DFT results

We ran r2SCAN on hexagonal Sr4Zn3F14 [P-62m] and found that its mean electron mass is 0.57 electron masses.

When an As substitutional on Se (AsSe) (site 1 of 2) in orthorhombic BPSe4 [P222] (site fraction 1/32) is calculated with MACE-MPA-0 (machine-learned potential) (remark: doubtful: it includes the strain energy of another functional's geometry), the substitution energy is 0.59 eV.